DFT results

LAK with a full core hole on r2SCAN geometries gives an O atom (neighbours Ga at 1.84 Å (which has 4 O), Ga at 1.90 Å (5 O), In at 2.39 Å (5 O)) in a-InGaZnO (In:Ga:Zn = 1:2:1) (undefected host, quenched structure no. 6, broadening width 1 eV, energies corrected to reproduce the experimental peak in ZnO) (remark: such values missed their lab check; a learned potential made the glass) an onset of the O K-edge absorption (where the cross-section reaches 0.25 Mb) of 531.75 eV, a centroid of the O K-edge absorption (over 528 to 548 eV) of 538.33 eV, a peak energy of the O K-edge absorption (1st of 2 peaks) of 535.0 eV and a peak energy of the O K-edge absorption (2nd of 2 peaks) of 543.7 eV.

r2SCAN with half a core hole predicts that an O atom (neighbours Ga at 1.92 Å (which has 4 O), In at 2.05 Å (5 O), In at 2.14 Å (6 O)) in indium gallium oxide (amorphous, 1 In per 2 Ga) (undefected host, quenched structure no. 2, broadening width 1 eV, energies corrected to reproduce the experimental peak in ZnO) (remark: such values missed their lab check; a learned potential made the glass) has an onset of the O K-edge absorption (where the cross-section reaches 0.25 Mb) of 531.43 eV, a centroid of the O K-edge absorption (over 528 to 548 eV) of 538.86 eV, a peak energy of the O K-edge absorption (1st of 4 peaks) of 534.3 eV, a peak energy of the O K-edge absorption (2nd of 4 peaks) of 536.7 eV, a peak energy of the O K-edge absorption (3rd of 4 peaks) of 539.4 eV and a peak energy of the O K-edge absorption (4th of 4 peaks) of 544.4 eV.

r2SCAN with a full core hole predicts that an O atom (neighbours Zn at 1.88 Å (which has 3 O), Zn at 1.99 Å (4 O), In at 2.22 Å (5 O), In at 2.39 Å (6 O); 2.98 Å from the defect) at an O vacancy (charge +2; the missing O was bonded to 1 Ga and 2 Zn; nearest metals Zn at 2.1 Å, Zn at 2.3 Å, Ga at 2.9 Å, Zn at 3.1 Å and Zn at 3.2 Å) in amorphous In-Ga-Zn oxide (In:Ga:Zn = 1:1:4) (1 eV broadening, energy scale calibrated to ZnO's measured peak) (remark: such values missed their lab check; a learned potential made the glass) has an onset of the O K-edge absorption (where the cross-section reaches 0.25 Mb) of 531.73 eV, a centroid of the O K-edge absorption (over 528 to 548 eV) of 538.15 eV, a peak energy of the O K-edge absorption (1st of 3 peaks) of 533.5 eV, a peak energy of the O K-edge absorption (2nd of 3 peaks) of 537.6 eV and a peak energy of the O K-edge absorption (3rd of 3 peaks) of 545.2 eV.

r2SCAN with half a core hole gives an O atom (of a hydroxyl; neighbours Ga at 2.01 Å (which has 5 O), Zn at 2.14 Å (4 O), In at 2.33 Å (6 O); H at 0.985 Å; 0.98 Å from the defect) at interstitial H (charge +1; as a hydroxyl; nearest metals Ga at 2.5 Å, Zn at 2.7 Å, In at 2.8 Å, Ga at 3.4 Å and Ga at 3.4 Å) in amorphous In-Ga-Zn oxide (In:Ga:Zn = 1:3:2) (1 eV broadening, energy scale calibrated to ZnO's measured peak) (remark: such values missed their lab check; a learned potential made the glass) an onset of the O K-edge absorption (where the cross-section reaches 0.25 Mb) of 533.68 eV, a centroid of the O K-edge absorption (over 528 to 548 eV) of 539.78 eV, a peak energy of the O K-edge absorption (1st of 3 peaks) of 536.0 eV, a peak energy of the O K-edge absorption (2nd of 3 peaks) of 538.3 eV and a peak energy of the O K-edge absorption (3rd of 3 peaks) of 544.5 eV.